Calculated properties

AlN(0001) terminated by NH2 on 75 % and NH3 on 25 % of the top-layer Al atoms, recoil ejection of NH2 from the surface, outward momentum normal to the surface imparted to the entire NH2 moiety, attached via 1 N–Al bond with its N lying 0.57 Å beneath the topmost atom, 1.00 nm² simulation cell, 0 K
functional: r2SCAN
N–Al bond length to the surface before the recoil: 1.85 angstrom
mean internal N-H bond length of the group before the kick: 1.01 angstrom
sum of Bader charges over the group's atoms prior to recoil: -0.78 e
pre-recoil Bader charge QB of the N that receives the kick: -1.58 e
average Bader charge on the bonded Al neighbours prior to recoil: 2.40 e